Calculated properties

## tetragonal Cs$_{3}$H$_{5}$Mn (space group #140)
a test of r2SCAN's magnetic order (no splitting calculated) results
HSE06-calculated average altermagnetic (AM) splitting of opposite-spin bands: 0.000 eV

## MnTiI5 (space group C2/m)
r2SCAN+U+rVV10 results
calculated lowest direct bandgap: 1.59 eV

## Sc4CF6 (space group P-43m)
r2SCAN results
V/N: 12.9 Å^3/atom

## trigonal BaFe$_{2}$O$_{8}$Si$_{2}$ (space group #157)
r2SCAN+U results
calculated energy band gap: 3.65 eV

## monoclinic Cl$_{7}$Fe$_{2}$Na (space group #15)
r2SCAN+U+rVV10 results
V/N: 22.0 Å^3/atom

## orthorhombic CrO$_{3}$S (space group #62)
PBE results
mass density: 3.33 g/cm3
decomposition energy (negative if stable): 313 meV atom⁻¹
crystal binding energy relative to isolated atoms: 4.49 eV/atom

## cubic Cr$_{2}$MgTe$_{4}$ (space group #227)
r2SCAN results
largest atomic magnetic moment: 3.19 μB
saturation magnetic polarisation J$_{s}$: 0.36 T

## BeSiN2 (space group Pmc21)
diffusion Monte Carlo on cohesion (with LDA's fixed nodes, against r2SCAN) results
diffusion Monte Carlo correction to the cohesive energy: -0.04 eV/atom

## Ba3Re2O7 (space group I4/mmm)
r2SCAN+rVV10 results
largest atomic magnetic moment: 1.18 μB
saturation magnetic polarisation J$_{s}$: 0.00 T

## monoclinic I$_{2}$NbSe$_{2}$ (space group #12)
r2SCAN+rVV10 results
heat of formation: -0.68 eV/atom

## orthorhombic Ni$_{2}$O$_{4}$Pt (space group #65)
r2SCAN results
calculated lowest direct bandgap: 2.34 eV

## cubic MnO$_{6}$Pb$_{2}$Te (space group #225)
PBEsol+DMFT at 600 K results
DMFT magnetic-ion character of the band-edge states (lesser of the two edge values, 0 if there is no gap or a broad band defines it): 1 %
mean long-time local moment on manganese in dynamical mean-field theory: 4.8 μB

## rhombohedral La$_{2}$Mg$_{17}$ (space group #166)
r2SCAN results
heat of formation: -0.09 eV/atom

## monoclinic I$_{8}$In$_{2}$Pt (space group #12)
r2SCAN+rVV10 results
mass density: 5.22 g/cm3
decomposition energy (negative if stable): 50 meV atom⁻¹
crystal binding energy relative to isolated atoms: 2.54 eV/atom

## rhombohedral HgPtSe$_{3}$ (space group #148)
r2SCAN+rVV10 results
V/N: 23.0 Å^3/atom

## cubic PRe (space group #198)
PBE results
heat of formation: -0.29 eV/atom

## WO2 (space group R3m)
PBE results
heat of formation: -1.92 eV/atom
experiment: WO2 (P21/c): formation enthalpy = -134 kcal/mol, or -1.94 eV/atom

## cubic LiMgMn$_{6}$O$_{8}$ (space group #225), double counting: following, kelvin: 600
PBEsol+DMFT at 600 K, paramagnetic results
paramagnetic DMFT band gap: 0.0 eV
maximum persistent local moment μ$_{loc}$ (one Cartesian component, paramagnetic DMFT): 4.7 μB
largest instantaneous local magnetic moment along one axis from DMFT: 4.72 μB

## K2NiF4-type CoF$_{4}$K$_{2}$ (space group #139)
r2SCAN+rVV10 results
largest atomic magnetic moment: 2.57 μB
saturation magnetic polarisation J$_{s}$: 0.00 T

## hexagonal Mn$_{5}$Si$_{3}$ (space group #193)
r2SCAN results
magnetization M: 1.75 Bohr magnetons per atom

## hexagonal As$_{4}$ClCsO$_{6}$ (space group #191)
r2SCAN+rVV10 results
heat of formation: -1.49 eV/atom

## orthorhombic AuNa$_{5}$Sb$_{2}$ (space group #51)
r2SCAN+rVV10 results
V/N: 26.5 Å^3/atom

## Mn3NiZnGa (space group P3m1)
r2SCAN results
largest atomic magnetic moment: 3.77 μB
saturation magnetic polarisation J$_{s}$: 1.72 T
abs((N_↑ − N_↓)/(N_↑ + N_↓)) at E$_{F}$: 11 %
energy of the lowest non-ferromagnetic order relative to the ferromagnetic state: 49 meV per magnetic atom

## monoclinic MnNa$_{2}$S$_{4}$Sn (space group #10)
r2SCAN results
V/N: 20.2 Å^3/atom